- isolated Tl⁰–Bi⁰ atom pair, projectile: Tl, target: Bi at rest, energy: lab frame, scattering: classical, potential: repulsive part, state: lowest found: scalar-relativistic r2SCAN (remark: not checked against measurements) S_n at 198 eV 627 eV Å², S_n at 593 eV 1270 eV Å², S_n at 1978 eV 2520 eV Å², S_n at 5934 eV 4340 eV Å²
- gas-phase reaction Sc(MeCp)3 → Sc(cyclo[C(CH2)CHCHCHCH])(MeCp) + cyclo[C(CH3)CHCH2CHCH]: r2SCAN+rVV10//PBE0-D3(BJ) (remark: the same calculation in ωB97M-V missed its lab check on main-group barriers; the saddle lies below the separated products; a bond opens before this saddle, over an unknown barrier) activation enthalpy ΔH‡ at 298 K, one step 150.7 kJ/mol
- V_O near the SiO2/4H-SiC(1-100) interface, 2-coordinated site (all Si) in amorphous SiO2, 5.5 Å away from interface 2: HISS (remark: one site in one model; a metastable level in HSE06; the same calculation in HSE06 missed its lab check) E(+2/+1) − E_V in terms of the 4H-SiC valence band edge 1.44 eV, E(+1/0) − E_V in terms of the 4H-SiC valence band edge 0.22 eV
- AlN(0001) fully covered by NH2 and NH3 in a 3:1 ratio, one per top Al site, reaction N-H* + HfI4 → N-HfI3* + HI, lateral cell area: 1.00 nm²: r2SCAN+rVV10 (remark: the polar slab has an unscreened field) r(Hf–N) for the bond formed, product structure 2.01 Å
- bare Ru(0001), reaction HfCl4 → HfCl3* + Cl* at a full inhibitor layer of CF3COOH (bound by CF3COOH → C2O2F3* + ½ H2; 6.3 per nm²), less one molecule per cell,, 1.57 nm² cell, gas at 10 Pa: transition-state theory on optB88-vdW//r2SCAN+rVV10 (remark: not checked against measurements; from a constrained structure, not a true saddle; includes a rearrangement of the surface; the inhibitors move aside, over an unknown barrier; the top may be a constrained point on the way into the layer; with estimated vibrations) Arrhenius activation energy at 250 °C, relative to the adsorbed state 1.02 eV, log k (base 10, k in s⁻¹) for the surface reaction from the adsorbed state at 250 °C 3.1, log10 of the reverse rate constant in s⁻¹ at 250 °C -1.4, log10 of the fraction of impinging molecules that react at 250 °C -10.3
- CH2NH* → CH2* + NH* on hex. MoSi2(10-11) (Si-term.): harmonic transition-state theory on rev-vdW-DF2 (remark: this method missed its lab check on barriers) log10(k_1/s⁻¹), forward step, T = 200 °C -0.3, log10(k_1/s⁻¹), forward step, T = 300 °C 2.2, log10(k_1/s⁻¹), forward step, T = 400 °C 4.0, log₁₀(k_−1/s⁻¹), reverse step, per site with θ = 1 for each reacting adsorbate, T = 300 °C -3.4, log10 of the reactive uptake coefficient per gas-surface collision at T = 300 °C 0.0
- zinc-blende GaAs [F-43m], vacancy of Ga, charge 0, spin 3/2, about C3v symmetry, nucleus: As with 4 Ga at 2.45 to 2.47 Å, 7.96 Å from the atom with the most spin, mean of 3 alike: DD-PBE0 on HSE06 geometries ⁷⁵As nuclear quadrupole coupling constant 9.69 MHz, local spin population from Voronoi analysis 0.038 electrons
- Br occupying a single Si vacancy 1.4 Å below the MnP-type RhSi(011) surface with Si termination, axes chosen so that b < a < c: RPBE on rescaled rev-vdW-DF2 geometries (remark: the same calculation in rev-vdW-DF2 missed its lab check on pure metals; metastable, as the impurity lies over 1 eV lower away from the site) substitution energy of Br for Si (Br referenced to gas-phase HBr minus ½ H2, Si to solid Si) 3.60 eV
- amorphous In-Ga-Zn-O (In:Ga:Zn = 5:1:6), Zn atom (bonded to 4 O at 1.94 to 2.00 Å), undefected host, quenched structure no. 4: r²SCAN (remark: such values missed their lab check; a learned potential made the glass) electric quadrupole interaction constant C_Q(⁶⁷Zn) 22.5 MHz, quadrupolar asymmetry parameter η_Q 0.72
- 1,5-cyclooctadiene adsorbed on α-cristobalite SiO2(101) with 4.9 single silanols per nm², molecular adsorption, coverage 0.61 nm⁻²: r2SCAN+rVV10 shortest nonbonded C···H distance between adsorbate C and surface H 2.20 Å
- amorphous WO3 with 4.1 OH per nm² (a model of tungsten's native oxide) versus amorphous SiO2 with 4.1 OH per nm², initial uptake of MoCl5 after the inhibitor butylphosphonic acid (100 Pa; a layer with a one-molecule gap in each cell wherever it stays), precursor at 10 Pa: transition-state theory on rev-vdW-DF2//r2SCAN+rVV10 (no better than guessing on published processes) (remark: this method missed its lab check on sticking probabilities; first steps on ideal surfaces, not a film's selectivity; one patch of a glass that a learned potential made; the limits are for a further step that takes 1 s or no time; the slab has a lower form; this approach missed its lab check on selectivity; uptake on oxidised W is rough) lower limit of the base-10 logarithm of the rate of uptake on oxidised W relative to that on SiO2 at 250 °C -1.8, lower limit of the base-10 logarithm of the rate of uptake on oxidised W relative to that on SiO2 at 400 °C -2.2, lower limit of the base-10 logarithm of the rate of uptake on oxidised W relative to that on SiO2 at 550 °C -2.4, upper limit of log10 of the uptake rate on oxidised W over that on SiO2 at 250 °C 0.9, upper limit of log10 of the uptake rate on oxidised W over that on SiO2 at 400 °C 0.9, upper limit of log10 of the uptake rate on oxidised W over that on SiO2 at 550 °C 0.5
- bare C54-TiSi2(001) slab, reaction Ru(EtCp)(NC4H4) → Ru(EtCp)* + NC4H4* (Ru(EtCp)(NC4H4) = (ethylcyclopentadienyl)(pyrrolyl)ruthenium), 1.57 nm² slab cell, gas phase at 10 Pa: transition-state theory on optB88-vdW//r2SCAN+rVV10 (remark: r2SCAN+rVV10 missed its lab check on sticking probabilities; a higher saddle may lie on the way; the adsorbed molecule has a nearly broken bond; the slab has a lower form) log k (base 10, k in s⁻¹) for the surface reaction from the adsorbed state at 250 °C 8.8
- gaseous AsEt, name: ethylarsenic: binary-encounter-Bethe (BEB) theory on Hartree-Fock orbitals with an ωB97M-V threshold (remark: not checked against measurements) electron-impact ionization rate constant (Maxwellian EEDF, T_e = 2 eV) 6.1e-16 m³/s, electron-impact ionization rate constant (Maxwellian EEDF, T_e = 3 eV) 3.7e-15 m³/s, electron-impact ionization rate constant (Maxwellian EEDF, T_e = 5 eV) 1.9e-14 m³/s, electron-impact ionization rate constant (Maxwellian EEDF, T_e = 10 eV) 8.2e-14 m³/s
- Ru-on-Ni substitutional defect at a CsCl-type NiAl Σ5 (310)[001] symmetric tilt CSL boundary, number of solute atoms per unit GB area = 1.29 nm⁻²: GGA-PBEsol (remark: not checked against measurements) ΔE_seg, most stable site, referenced to the like site in bulk NiAl (negative for binding) -0.36 eV
- bare W(110), reaction [C4H9O3P]H* + MoO2Cl2 → [C4H9O3P]MoOCl2(OH)* at a full inhibitor layer of butylphosphonic acid (bound by BuPO3H2 → PC4H10O3* + ½ H2; 5.4 per nm²), less one molecule per cell,, 1.48 nm² cell, gas at 10 Pa: transition-state theory on r2SCAN+rVV10 (remark: not checked against measurements; from a constrained structure, not a true saddle; its electronic state is in doubt; the adsorbed precursor is ionized, so this holds only at about one per cell; the reference layer relaxed to a lower form; the top may be a constrained point on the way into the layer; with estimated vibrations) Arrhenius activation energy at 400 °C, relative to the adsorbed state 0.44 eV, log10 of the pre-exponential factor for the reaction from the adsorbed state in s⁻¹ at 400 °C 12.2, log k (base 10, k in s⁻¹) for the surface reaction from the adsorbed state at 400 °C 8.9
- N replacing O near the interface of an amorphous HfO2 layer on amorphous InGaZn4O7, depth in a-InGaZn4O7 = 2.7 Å, relative to interface 1: r²SCAN (remark: one site in one model; a metastable level in HSE06; the glass itself may hold the carrier; includes a wider rearrangement of the stack; the same calculation in HSE06 missed its lab check) thermodynamic transition level ε(+2/+1) relative to the valence band maximum of amorphous InGaZn4O7 1.11 eV
- amorphous In-Ga-Zn oxide (In:Ga:Zn = 3:1:2), Ga atom (bonded to 4 O; 2.88 Å from the defect) at interstitial H (charge +1; as a hydroxyl; nearest metals Zn at 2.3 Å, Ga at 2.4 Å, Zn at 2.7 Å, In at 2.8 Å and Ga at 2.9 Å): LAK on r2SCAN geometries (remark: such values missed their lab check; a learned potential made the glass; the sign means little, as η is near 1) C_Q(⁷¹Ga) 12.1 MHz
- amorphous In-Ga-Zn-O (In:Ga:Zn = 1:3:6), Ga atom (neighbours O at 1.84, 1.85 and 1.86 Å; nearest metal Zn at 2.62 Å; 3.08 Å from the defect) with the most spin in its sphere at an O vacancy holding one H (charge 0; as H on metal; the missing O was bonded to 2 Ga and 2 Zn; nearest metals Zn at 1.8 Å, Zn at 2.2 Å, Ga at 2.7 Å, Ga at 3.1 Å and Ga at 3.4 Å): LAK on r2SCAN geometries (remark: not checked against measurements; a learned potential made the glass; the isotropic part lacks core polarization; this form is never the stable one in HSE06) ⁶⁹Ga Fermi-contact hyperfine constant 2299 MHz, smallest-magnitude principal component of the ⁶⁹Ga HFC tensor 2224 MHz, principal value of A(⁶⁹Ga) with the second-largest magnitude 2226 MHz, ⁶⁹Ga hyperfine tensor eigenvalue of greatest magnitude 2447 MHz
- monolayer H-terminated Si(111) (one H per top Si atom) after adsorbing 3.5 HF molecules per nm², lateral cell area of 1.15 nm²: r2SCAN+rVV10 (remark: a rebuilt layer, which a real surface needn't reach; from a provisional projection) average ICOHP of the H-Si bonds for added H coordinated to 1 Si -6.17 eV, average covalent bond order ICOBI between H and Si for newly added H bonded to 1 Si 0.93
- the gas-phase reaction [Mg(SMe)2]2 → 2 Mg(SMe)2: a collision-limit estimate on CCSD(T)//PBE0-D3(BJ) (remark: not checked against measurements) common logarithm of an upper bound on the high-pressure-limit rate constant in s⁻¹ at 200 °C -3.6, common logarithm of an upper bound on the high-pressure-limit rate constant in s⁻¹ at 300 °C 0.4, common logarithm of an upper bound on the high-pressure-limit rate constant in s⁻¹ at 400 °C 3.2
- MeCp adlayer on the Pt(111) surface, simulation cell of 1.69 nm² in the surface plane: rev-vdW-DF2 work function at an adsorbate density of 2.4 nm⁻² 3.75 eV, average net Bader charge on each adsorbate at 2.4 nm^-2 -0.03 e, work function at an adsorbate density of 3.0 nm⁻² 3.60 eV, average net Bader charge on each adsorbate at 3.0 nm^-2 -0.06 e, work function at an adsorbate density of 4.1 nm⁻² 3.94 eV, average net Bader charge on each adsorbate at 4.1 nm^-2 -0.06 e
- isolated Cs atom on suspended pristine graphene: r2SCAN+rVV10 (remark: this method missed its lab check) maximum binding energy over all sites, relative to the free atom (positive = bound) 1.75 eV, ΔE_TS for atom permeation, referenced to the gas-phase atom 17.55 eV, energy at the most stable site relative to bulk Cs -0.97 eV, ΔE_TS for passing through the sheet (ref. bulk Cs) 18.33 eV
- hydroxylated m-HfO2(-111) (2.3 terminal OH nm⁻², 2.3 bridging OH nm⁻²), reaction O-Hf(NEtMe)3* + H2O → O-Hf(NEtMe)2(OH)* + HNEtMe (co-reactant's ligand exchange; following O-H* + Hf(NEtMe)4 → O-Hf(NEtMe)3* + HNEtMe; the grafted Hf is bonded to two O of the surface), 1.31 nm² slab cell: r2SCAN+rVV10 (remark: this method missed its lab check on barriers; a higher saddle may lie on the way; the barrier may be largely the molecule's release from another site) forward reaction barrier from the adsorbed state 1.23 eV, TS energy vs. separated reactants -0.11 eV, backward barrier from the adsorbed products 0.71 eV
- N occupying the oxygen site in underdense a-InGaZnO4 (ρ = 5.53 g cm⁻³), mean over sites, E_F = E_CBM, vs. ½N2 and ½O2: HSE (remark: a learned potential made the glass; not checked against measurements, and a related check on crystals missed) defect formation energy, q = +1 5.49 eV, defect formation energy, q = -1 3.77 eV